{"compound": "FeCoPtNi", "space_group": "Pmmm", "system": "strained +3% in shear between [010] and [100]", "method": "DFT (LDA)", "density of states within about 0.2 eV of the Fermi level [states/eV per atom]": 0.777, "mean Fermi velocity [10⁵ m/s]": 3.436, "spin polarisation near the Fermi level [%]": -29.29, "largest spin moment on one atom [μB]": 2.703, "energy relative to the unstrained cell [meV/atom]": 6.055, "shear stress [GPa]": 5.398}